Simulation summary

Task: estimate the r2SCAN result for a (100) slab of RaI4 (P-1) (5.8 Å film) (remark: doubtful: it includes the strain energy of another functional's geometry).
Answer: specific surface energy 0.11 J/m²